Within r2SCAN, Mg2ZrIr3 in Cmmm is found to have a ΔE_f of -0.70 eV per atom.
La2Ir2O7 in Fd-3m was studied in r2SCAN, where its ΔE_f equals -2.21 eV per atom.
ZnSnP4O12 in C2/c was studied in r2SCAN, where its ΔE_f equals -2.10 eV per atom.
Within r2SCAN, Mn8Co in I4/mmm is found to have a ΔE_f of -0.04 eV per atom.